Simulation summary

With DFT (r2SCAN), we obtain for vacancy-mediated migration of La in hexagonal zirconium [P6_3/mmc] (substituting for Zr, as a complex with a vacant Zr site) a m_La, lowest-energy state of 0 Bohr magnetons, a relaxation volume in the lowest-energy state of -2.1 Å3 and a shortest La–Zr interatomic distance in the most stable configuration of 3.08 Å.
Calculations on vacancy-mediated migration of La in hexagonal hafnium [P6_3/mmc] (substituting for Hf, as a complex with a vacant Hf site) with DFT (r2SCAN) yield a m_La at the TS of 0.01 Bohr magnetons, a relaxation volume at the saddle point of 0.6 Å3 and a minimum La-Hf distance at the transition state of 3.11 Å.